PBEsol on HSE06 geometries predicts that the N$_{\mathrm{O}}$–Va$_{\mathrm{O}}$ center in theta-Al$_{2}$O$_{3}$ (q = 0, S = 1/2, at the O site with 3 Al neighbors (avg. 1.83 Å) and the O site with 4 Al neighbors (avg. 1.93 Å), approximately Cs symmetry) (remark: this charge is never the stable one) has a sum of Al atomic spin populations of 0.67 electrons, a sum of N atomic spin populations of 0.04 electrons and a sum of O atomic spin populations of 0.29 electrons.